DFT results

Task: estimate the RPBE result for a Sn6Mn6Sc(10-10) slab (space group P6/mmm, hexagonal).
Answer: surface energy 0.92 J/m2

Task: estimate the r2SCAN+rVV10 result for an InSc(110) slab (space group P4/mmm, tetragonal).
Answer: surface energy 1.26 J/m2